When palladium at an interstitial site (Pd$_{\mathrm{i}}$) in ordered AlSb$_{0.5}$As$_{0.5}$ (space group No. 115) (alloy with an ordered atomic arrangement) is calculated with DD-RSH-CAM (remark: a lower state may be missing; unreliable, as a larger cell changes the relaxation energy greatly; this method missed its lab check on levels), the reorganization energy for electron capture by the q = +1 defect is 0.18 eV and the average phonon energy for electron capture in charge state +1 is 27 meV.
When a Si dangling bond (backed by two Si and one O) near the interface of HfO2 on Si(001) (0.6 Å into the Si from interface 2, the lower (001) face of Si against HfO2, total charge 0, reaction: Si-H + HF → Si-F + H2) is calculated with HSE06 hybrid DFT (remark: one path at one site in one model; not checked against measurements), the activation barrier in the forward direction is 1.12 eV, the reverse energy barrier is 2.33 eV and the reaction energy, ΔE is -1.21 eV.
When an In atom (with a share of the trapped electrons; neighbours O at 2.13, 2.17 and 2.25 Å; nearest metal In at 2.95 Å; 1.88 Å from the defect) at an O vacancy with one H 3.5 Å away (charge -1; as H on metal; the missing O was bonded to 3 In and 1 Zn; the metals nearest to the vacant site are In at 1.9 Å, In at 2.2 Å, In at 2.2 Å, In at 2.4 Å and Zn at 2.9 Å) in amorphous mixed oxide of indium, gallium and zinc in the atomic proportions 4:2:3 is calculated with r2SCAN meta-GGA (remark: such values missed their lab check, which had only other elements; a learned potential made the glass; it may ionize in a larger cell; metals trap two of the electrons, and in HSE06 such forms are almost never as stable as charge +1), the nuclear quadrupole interaction constant C_Q(¹¹⁵In) is -220 MHz and the η$_Q$ is 0.63.
We ran rev-vdW-DF2 on the Pd_4 cluster on a 1T-PtSe$_2$ monolayer (not reacted with the substrate) (remark: the same calculation in r2SCAN+rVV10 missed its lab check) and found that its relative energy of the upright or heaped isomer with respect to the flat-lying isomer is 0.22 eV.
When a surface Ge atom (bonded to 3 Ge, and to Cl of the adsorbate; 0.5 Å below the adsorbate-free surface's top heavy atom) beside reacted PCl3 (split into Cl2P (on Ge) and Cl (on Ge)) on adsorbate-free Ge(100) with buckled Ge-Ge dimers in a p(2×2) arrangement (coverage = 0.78/nm2) is calculated with r2SCAN on r2SCAN+rVV10 geometries (remark: other products may be lower), the ground-state Bader charge of Ge is 0.43 e and the atoms-in-molecules (AIM) charge on Ge with the core vacancy present and its charge counted is 0.18 e.
When interstitial Li in IrO2 (space group P42/mnm) is calculated with RPBE on r2SCAN geometries (remark: not checked against measurements), the solution energy of Li relative to bulk Li is -1.13 eV.
We ran r2SCAN+rVV10 on the reaction Hf* + 4 F* + NH3(g) → Hf vacancy + HfF4(NH3)(g) at a top Hf atom (originally bonded to 6 F; already out on the surface, 6.3 Å from its lattice site) on fluorinated m-HfO$_2$($\bar{1}$11), F areal density 18.3 × 10¹⁴ cm⁻² (rebuilt surface, 1.31 nm² simulation cell) (remark: not checked against measurements; the surface has many rebuilt forms, and lower ones may exist; the surface is metastable, as it has a lower form) and found that its total reaction energy per atom removed is 1.47 eV.
We ran HISS on the carbon-vacancy pair (CSi–VSi) in 4H-carborundum (Si(h) and Si(k) sites, total magnetization 2 μ_B (q = -2) and 1 μ_B (q = -3)) (remark: the spin is unsure) and found that its generalized coordinate change ΔQ, charge states -2/-3 is 0.76 amu^½ Å and its ΔR$_{max}$ between charge states -2 and -3 is 0.08 Å.